Computed values

Within PBEsol, CdBe$_{3}$S$_{3}$Se (space group Amm2) is found to have an E$_{form}$ of -0.77 eV per atom.
Cd$_{5}$MgTe$_{5}$S (space group Cm) was studied in AM05 (remark: doubtful: it includes the strain energy of another functional's geometry), where its E$_{form}$ equals -0.36 eV per atom.